First-principles data

r²SCAN run on amorphous InGaZnO4, O atom (bonded to 1 In, 1 Ga and 1 Zn; 3.14 Å from the defect) at interstitial H (charge +1; as a hydroxyl; nearest metals Ga at 2.3 Å, In at 2.7 Å, In at 2.8 Å, Ga at 2.8 Å and In at 3.0 Å) (remark: not checked against measurements; a learned potential made the glass; without the cell's charged background, about 0.2 eV higher per unit of positive charge; with the core hole its sign may differ) finished: initial-state O 1s core-level binding energy shift relative to the O average in the defect-free film = -0.11 eV, O 1s BE shift (initial state only, same atom, defective minus pristine) = 0.08 eV
r²SCAN run on amorphous In-Ga-Zn-O (In:Ga:Zn = 10:1:1), O atom (bonded to 4 In; 3.56 Å from the defect) at an O vacancy (charge +2; the missing O was bonded to 3 In; nearest metals In at 2.4 Å, In at 2.6 Å, In at 2.9 Å, In at 2.9 Å and Zn at 3.2 Å) (remark: not checked against measurements; a learned potential made the glass; without the cell's charged background, about 0.2 eV higher per unit of positive charge; with the core hole its sign may differ) finished: initial-state O 1s core-level binding energy shift relative to the O average in the defect-free film = 0.40 eV, O 1s BE shift (initial state only, same atom, defective minus pristine) = 0.13 eV
r²SCAN run on amorphous Ga₂O₃, O atom (bonded to 3 Ga; 3.16 Å from the defect) at an O vacancy holding one H (charge +1; as H on metal; the missing O was bonded to 3 Ga; nearest metals Ga at 1.7 Å, Ga at 1.9 Å, Ga at 2.5 Å, Ga at 3.1 Å and Ga at 3.5 Å) (remark: not checked against measurements; a learned potential made the glass; without the cell's charged background, about 0.2 eV higher per unit of positive charge; with the core hole its sign may differ) finished: initial-state O 1s core-level binding energy shift relative to the O average in the defect-free film = 0.27 eV, O 1s BE shift (initial state only, same atom, defective minus pristine) = 0.14 eV
r²SCAN run on amorphous In-Ga-Zn-O (In:Ga:Zn = 1:4:1), O atom (bonded to 2 In, 1 Ga and 1 Zn; 3.62 Å from the defect) at an O vacancy (charge 0; the missing O was bonded to 3 Ga; nearest metals Ga at 1.5 Å, Ga at 1.7 Å, Ga at 2.3 Å, Ga at 3.1 Å and Zn at 3.1 Å) (remark: not checked against measurements; a learned potential made the glass; with the core hole its sign may differ) finished: initial-state O 1s core-level binding energy shift relative to the O average in the defect-free film = 0.11 eV, O 1s BE shift (initial state only, same atom, defective minus pristine) = -0.12 eV
r²SCAN run on amorphous In2O3, O atom (bonded to 4 In; 3.11 Å from the defect) at an O vacancy (charge 0; the missing O was bonded to 3 In; nearest metals In at 1.9 Å, In at 2.4 Å, In at 3.1 Å, In at 3.7 Å and In at 3.8 Å) (remark: not checked against measurements; a learned potential made the glass; the structure isn't a minimum in HSE06; it may ionize in a larger cell; includes a lasting rearrangement of the glass; with the core hole its sign may differ) finished: initial-state O 1s core-level binding energy shift relative to the O average in the defect-free film = 0.21 eV, O 1s BE shift (initial state only, same atom, defective minus pristine) = 0.14 eV
r²SCAN run on amorphous In-Ga-Zn-O (In:Ga:Zn = 1:1:2), O atom (bonded to 1 In and 3 Zn; 2.70 Å from the defect) at an O vacancy (charge +2; the missing O was bonded to 2 In and 2 Zn; nearest metals Zn at 2.1 Å, In at 2.1 Å, In at 2.5 Å, Zn at 2.7 Å and Zn at 3.3 Å) (remark: not checked against measurements; a learned potential made the glass; without the cell's charged background, about 0.2 eV higher per unit of positive charge; with the core hole its sign may differ) finished: initial-state O 1s core-level binding energy shift relative to the O average in the defect-free film = 0.87 eV, O 1s BE shift (initial state only, same atom, defective minus pristine) = 0.43 eV
r²SCAN run on indium gallium oxide (amorphous, 1 In per 1 Ga), O atom (bonded to 2 In and 1 Ga; 3.62 Å from the defect) at interstitial H (charge +1; as a hydroxyl; nearest metals Ga at 2.4 Å, In at 2.7 Å, Ga at 3.0 Å, Ga at 3.0 Å and In at 3.1 Å) (remark: not checked against measurements; a learned potential made the glass; without the cell's charged background, about 0.2 eV higher per unit of positive charge; with the core hole its sign may differ) finished: initial-state O 1s core-level binding energy shift relative to the O average in the defect-free film = 0.29 eV, O 1s BE shift (initial state only, same atom, defective minus pristine) = 0.44 eV
r²SCAN run on amorphous In-Ga-Zn-O (In:Ga:Zn = 1:2:1), O atom (bonded to 2 Ga and 1 Zn; 2.40 Å from the defect) at an O vacancy holding one H (charge -1; as H on metal; the missing O was bonded to 1 In and 2 Ga; nearest metals In at 1.6 Å, Ga at 1.7 Å, Ga at 2.0 Å, Zn at 3.4 Å and In at 3.8 Å) (remark: not checked against measurements; a learned potential made the glass; metals trap two of the electrons, and in HSE06 such forms are almost never as stable as charge +1; without the cell's charged background, about 0.2 eV higher per unit of positive charge; with the core hole its sign may differ) finished: initial-state O 1s core-level binding energy shift relative to the O average in the defect-free film = -0.36 eV, O 1s BE shift (initial state only, same atom, defective minus pristine) = -0.14 eV
r²SCAN run on indium zinc oxide (amorphous, 5 In per 1 Zn), O atom (bonded to 3 In; to 4 In without the defect; 3.20 Å from the defect) at interstitial H (charge -1; as H on metal; nearest metals In at 1.9 Å, In at 2.0 Å, In at 2.7 Å, In at 2.9 Å and In at 3.4 Å) (remark: not checked against measurements; a learned potential made the glass; usually not the lowest form at this charge; includes a lasting rearrangement of the glass; without the cell's charged background, about 0.2 eV higher per unit of positive charge; with the core hole its sign may differ) finished: initial-state O 1s core-level binding energy shift relative to the O average in the defect-free film = 0.47 eV, O 1s BE shift (initial state only, same atom, defective minus pristine) = 0.08 eV
r²SCAN run on amorphous In-Ga-Zn-O (In:Ga:Zn = 2:1:2), O atom (bonded to 3 In; 3.83 Å from the defect) at interstitial H (charge -1; as a hydroxyl; nearest metals Zn at 2.4 Å, Ga at 2.5 Å, Ga at 2.6 Å, In at 2.8 Å and Ga at 2.8 Å) (remark: not checked against measurements; a learned potential made the glass; the structure isn't a minimum in HSE06; it may ionize in a larger cell; metals trap two of the electrons, and in HSE06 such forms are almost never as stable as charge +1; includes a lasting rearrangement of the glass; without the cell's charged background, about 0.2 eV higher per unit of positive charge; with the core hole its sign may differ) finished: initial-state O 1s core-level binding energy shift relative to the O average in the defect-free film = -0.38 eV, O 1s BE shift (initial state only, same atom, defective minus pristine) = -0.02 eV
r²SCAN run on amorphous In-Ga-Zn-O (In:Ga:Zn = 4:2:3), O atom (bonded to 1 In, 2 Ga and 1 Zn; 2.79 Å from the defect) at an O vacancy holding one H (charge +1; as H on metal; the missing O was bonded to 1 In, 1 Ga and 2 Zn; nearest metals Zn at 1.8 Å, Zn at 2.1 Å, In at 2.5 Å, Ga at 2.9 Å and Zn at 3.4 Å) (remark: not checked against measurements; a learned potential made the glass; without the cell's charged background, about 0.2 eV higher per unit of positive charge; with the core hole its sign may differ) finished: initial-state O 1s core-level binding energy shift relative to the O average in the defect-free film = 1.20 eV, O 1s BE shift (initial state only, same atom, defective minus pristine) = 0.24 eV
r²SCAN run on indium gallium oxide (amorphous, 3 In per 1 Ga), O atom (bonded to 2 In and 1 Ga; 3.67 Å from the defect) at an O vacancy (charge 0; the missing O was bonded to 4 In; nearest metals In at 1.8 Å, In at 2.2 Å, In at 2.3 Å, In at 2.4 Å and Ga at 3.6 Å) (remark: not checked against measurements; a learned potential made the glass; with the core hole its sign may differ) finished: initial-state O 1s core-level binding energy shift relative to the O average in the defect-free film = 0.40 eV, O 1s BE shift (initial state only, same atom, defective minus pristine) = 0.46 eV